We ran DFT-HSE06 on Ti incorporated on the Nb sublattice (TiNb) (14-fold site) in orthorhombic GaNb$_3$C in Cmcm (1 in 18) and found that its ΔE$_{sub}$ is -0.29 eV.

We ran DFT-r2SCAN on Heusler GaPd$_2$Sc and found that its density of states within about 0.2 eV of the Fermi energy is 0.464 states/eV per atom and its ⟨v$_F$⟩ is 6.595 10⁵ m/s.

When Ba4Ti3O10 in Fmm2 is calculated with DFT-HSE06, the calculated maximum gap around the Fermi energy is 3.840 eV and the calculated electronic gap between occupied and empty levels is 3.840 eV.

When cubic SnIn$_3$ in Pm$\bar{3}$m is calculated with PET-OMat-S (machine-learned potential), the V/N is 27.7 Å^3/atom.

When Cl substituting for S (site 3 of 4) in Pt4S4Se3Te in Pm (1 in 8) is calculated with mBEEF (remark: doubtful: it includes the strain energy of another functional's geometry), the ΔE$_{sub}$ is 0.40 eV.

When monoclinic PtVS$_2$Se$_2$ in C2/m is calculated with MACE-MPA-0 (machine-learned potential) (remark: doubtful: it includes the strain energy of another functional's geometry), the ΔH$_f$ is -0.55 eV/atom.

We ran DFT-PBEsol on K incorporated on the Sr sublattice (KSr) in orthorhombic TiSc$_2$SrO$_6$ in Pmn2$_1$ (1 in 4) and found that its cell spin magnetic moment is 1 μB and its maximum local spin moment is 0.431 μB.

When a neutral Nb vacancy (site 1 of 4) in Ti2Nb4CN5 in P1 (36-atom cell, from the pure elements) is calculated with DFT-PBEsol, the defect formation enthalpy ΔH$_f$ is 1.88 eV.

We ran r2SCAN+rVV10 on the rhombohedral NiPd$_2$Ge$_4$ (10$\bar{1}$1) surface in R$\bar{3}$m (9.9 Å film) and found that its calculated band-gap energy is 0.00 eV.

We ran HSE03+SOC on the trigonal Y$_2$CF$_2$ (11$\bar{2}$0) surface in P$\bar{3}$m1 (10.9 Å film) and found that its valence band maximum below the vacuum level is 3.29 eV.

When Ru incorporated on the Pb sublattice (RuPb) in rock-salt PbSe (1 in 16) is calculated with r2SCAN+rVV10 (remark: doubtful: it includes the strain energy of another functional's geometry), the ΔE$_{sub}$ is 3.13 eV.

When Ag incorporated on the Au sublattice (AgAu) in monoclinic AuPt$_3$ in C2/m (1 in 9) is calculated with DFT-HSE06, the density of states within about 0.4 eV of the Fermi energy is 0.788 states/eV per atom.

When Pb incorporated on the Sn sublattice (PbSn) in orthorhombic SnGe$_5$Si$_2$ in Pmm2 (1 in 4) is calculated with HISS, the calculated maximum gap around the Fermi energy is 0.787 eV and the calculated electronic gap between occupied and empty levels is 0.787 eV.

When Se incorporated on the S sublattice (SeS) in trigonal CrKS$_2$O$_8$ in P$\bar{3}$ (1 in 6) is calculated with DFT-HSE06, the calculated maximum gap around the Fermi energy is 4.913 eV, the calculated electronic gap between occupied and empty levels is 4.913 eV, the cell spin magnetic moment is 9 μB and the maximum local spin moment is 2.597 μB.

We ran DFT-r2SCAN on the hexagonal Sn$_2$Pd$_6$Sc (10$\bar{1}$0) surface in P$\bar{6}$2m (12.9 Å film) and found that its vacuum work function is 4.67 eV.

When InBi3Te4 in I4/mmm is calculated with SevenNet-l3i5 (machine-learned potential), the bulk elastic modulus is 41 GPa.